First-principles data

monoclinic KBi in P2_1/c, No. 14 by r2SCAN+rVV10 -> density 5.15 g/cm³, energy above competing phases -24 meV/atom, cohesive energy 2.21 eV/atom
monoclinic NaVWO6 in Cc, No. 9 by HSE06 hybrid DFT -> computed band gap 3.83 eV
orthorhombic TlCa2SbTe4 in Cmmm, No. 65 by r2SCAN, of the electrons alone, at long wavelengths -> birefringence 0.292, refractive index 4.134
monoclinic Ho(NO3)3 in P2_1/c, No. 14 by r2SCAN, of the electrons alone, at long wavelengths -> birefringence 0.037, refractive index 1.610
tetragonal LiCu3Te2 in I-42d, No. 122 by r2SCAN meta-GGA -> net magnetic moment 0.00 μB per atom
rhombohedral Y2GeBr2 in R-3m, No. 166 by r2SCAN+D4 -> mean electron effective mass 0.40 electron masses
ZrIBr in P-6m2, temperature: 300 by Boltzmann equation in PET-MAD, on a structure that the potential relaxed and DFT didn't -> share of the lattice thermal conductivity that is tunnelling between modes at 300 K by the Boltzmann equation in a learned potential 0.0 %, share of the heat-carrying phonons' scattering that is by four-phonon collisions at 300 K by the Boltzmann equation in a learned potential 4 %, free path beyond which half of the heat is carried at 300 K by the Boltzmann equation in a learned potential 66.2 nm
K3NaMo2O8 in P-3m1 by HSE06 hybrid DFT -> computed band gap 6.25 eV
monoclinic LiYO2 by HSE06 hybrid DFT -> computed least direct gap 5.79 eV, density 4.11 g/cm³, energy above competing phases 11 meV/atom [measured: LiYO2 (phase not stated): density 4.12 g/cm³]
tetragonal Rb2GeBr4 in I4/mmm, No. 139 by r2SCAN+rVV10 -> net magnetic moment 0.00 μB per atom
monoclinic SrP3 in C2/m, No. 12 by r2SCAN+rVV10 -> formation energy -0.80 eV per atom
Y7Ru2Rh4Cl2 in I4/mmm by r2SCAN+rVV10 -> net magnetic moment 0.00 μB per atom
tetragonal Li6Ba2Au in P4mm, No. 99 by r2SCAN+rVV10 -> volume 29.1 Å³ per atom
orthorhombic Zn3Te2I2 in Pmc2_1, No. 26 by r2SCAN+D4 (remark: or more) -> hole mass in the heaviest direction 50 mₑ
rhombohedral CaSb2S4 in R-3m, No. 166 by r2SCAN+rVV10 -> energy above competing phases 87 meV/atom
tetragonal Ca3In10Sb2Te in P4/mmm, No. 123 by r2SCAN meta-GGA -> width of the hyperbolic range of photon energy 0.00 eV, chroma C* 1, lightness L* 90, redness a* 0.00, yellowness b* 1, least plasma energy over polarisations 1.89 eV
LiSbSi2O6 in Pbcn by r2SCAN meta-GGA -> formation energy -2.51 eV per atom
orthorhombic ThMn2SiC in Cmcm, No. 63 by r2SCAN meta-GGA -> root-mean-square Fermi velocity 1.72 10⁵ m/s, excess of the majority spin's squared plasma frequency over the minority's 0.0 eV²
tetragonal Li2Ni4AlSi in P4/mmm, No. 123 by phonons alone in r2SCAN, at 300 K -> mean free path of electrons at 300 K in r2SCAN 16.1 nm
orthorhombic Li3SrCuN2 in Imma, No. 74, temperature: 300 by Boltzmann equation in PET-MAD, on a structure that the potential relaxed and DFT didn't -> share of the lattice thermal conductivity that is tunnelling between modes at 300 K by the Boltzmann equation in a learned potential 3 %, share of the heat-carrying phonons' scattering that is by four-phonon collisions at 300 K by the Boltzmann equation in a learned potential 8 %, free path beyond which half of the heat is carried at 300 K by the Boltzmann equation in a learned potential 16.8 nm
rhombohedral LiBe2O2 in R-3m, No. 166 by r2SCAN+rVV10 -> volume 8.0 Å³ per atom
ZnC8N6 in Pmna by HSE06 hybrid DFT -> computed least direct gap 4.38 eV
monoclinic Cs2W2O7 in P2_1/c, No. 14 by r2SCAN meta-GGA -> electronic permittivity 3.31, lowest optical vibration at Γ 22 cm⁻¹, highest vibration at Γ, with the longitudinal shift 963 cm⁻¹
monoclinic Ag3SbS3 in P2_1/c, No. 14 by r2SCAN meta-GGA -> electronic permittivity by r2SCAN 8.30
tetragonal Cs3H2F in P4/mmm, No. 123 by HSE06 hybrid DFT -> computed least direct gap 4.21 eV
VO2F in Cc, no spin by r2SCAN+rVV10 -> formation energy -2.62 eV per atom
cubic Rb2NaBiBr6 in Fm-3m, No. 225 by HSE06 hybrid DFT -> computed band gap 3.88 eV
ScCu2Si2 in I4/mmm by r2SCAN meta-GGA -> resistivity at 300 K of a square wire 8 nm wide in r2SCAN 34.1 μΩ cm
3R-CaSi2 in R-3m by r2SCAN+rVV10 -> density 2.39 g/cm³, cohesive energy 4.39 eV/atom, states at Fermi level 0.224 per eV per atom [measured: CaSi2 (C12, R-3m): density 2.5 g/cm³]
orthorhombic CsInSeCl2 in Pnma, No. 62 by r2SCAN+rVV10 -> formation energy -1.57 eV per atom
YTiO3Br in C2/m by HSE06 hybrid DFT -> computed least direct gap 4.35 eV
beta-MoGe2 in I4/mmm, No. 139 by GGA-PBEsol -> density 9.00 g/cm³, states at Fermi level 0.21 per eV per atom [measured: density 8.91 g/cm³ (β, MoSi2 type, X-ray)]